Simulation summary

CaInAl in P-6m2 by r²SCAN => E_f -0.4 eV/atom
CsKS2SiTe in C2/m by r²SCAN+rVV10 => E_f -1.2 eV/atom
VRh4Zn2Sn in P4/mmm by r²SCAN => E_f -0.5 eV/atom
W2MoAl in Ama2 by r²SCAN => E_f -0.1 eV/atom
Br12Cu5Rh in C2/m by r²SCAN+U+rVV10 => E_f -0.5 eV/atom
NbRh3 in P63/mmc by r²SCAN => E_f -0.6 eV/atom
C12H11IN2S in Cc by r²SCAN+rVV10 => E_f 0.0 eV/atom
Ru4Sb12Th in Im-3 by r²SCAN => E_f -0.4 eV/atom
AgIrO6V in P-31c by r²SCAN => E_f -1.2 eV/atom
Cl5Cs3Hg in Pnma by r²SCAN+rVV10 => E_f -1.9 eV/atom
In3Li13 in Fd-3m by r²SCAN => E_f -0.2 eV/atom
Ba2CuPtZn6 in R-3m by r²SCAN => E_f -0.3 eV/atom
Co4MgZr in F-43m by r²SCAN => E_f -0.1 eV/atom
Ba2S8Ti3 in C2/m by r²SCAN+rVV10 => E_f -1.8 eV/atom
CV4 in I41/amd by r²SCAN => E_f -0.2 eV/atom
SrNiScSe3 in Cmcm by r²SCAN => E_f -1.6 eV/atom
CsPRaSe4 in P21/m by r²SCAN+rVV10 => E_f -1.2 eV/atom
FrReF6 in R-3m by r²SCAN => E_f -2.6 eV/atom
C22H22Cl2CuN2O8S2 in P-1 by r²SCAN+rVV10 => E_f -0.1 eV/atom
BiSnZr6 in Pm-3 by r²SCAN => E_f -0.3 eV/atom
Cu2GeSe4Sr in I222 by r²SCAN => E_f -0.8 eV/atom
CsCm2Br6 in P-31m by r²SCAN+rVV10 => E_f -1.9 eV/atom
C18H14F6N2 in P21/c by r²SCAN+rVV10 => E_f -0.4 eV/atom
Hf3Ni2Zr in Fmm2 by r²SCAN => E_f -0.3 eV/atom